First-principles data

Compound & Space group & Functional & Remark & Top optical phonon [cm-1] \\
\hline
Ti$_2$VSi$_2$ & No. 127 & MACE-MPA-0 (machine-learned potential) & without LO-TO splitting & 420 \\